Computed values

| Compound | Space group | Method | Remark | ΔH_mix relative to SnGe₄C (Cm) and SiGe₄C (Cm) [meV per atom] |
|---|---|---|---|---|
| SnSiGe8C2 | Cm | PBE+D3(BJ) | doubtful: it includes the strain energy of another functional's geometry | -58.31 |